Calculations on Ba2SrLaO4 (C2/m) with SOGGA yield a computed band gap of 0.00 eV. With DFT-r2SCAN, we obtain for rhombohedral In3Al2AsSb4 (R3m, rhombohedral) a lattice constant a of 4.467 Å, a lattice constant c of 54.60 Å, a density of 5.071 g/cm³, a mean distance to the nearest neighbour of 2.673 Å, a shortest distance from Al to its first shell of neighbours of 2.459 Å and a longest distance from Al to its first shell of neighbours of 2.711 Å.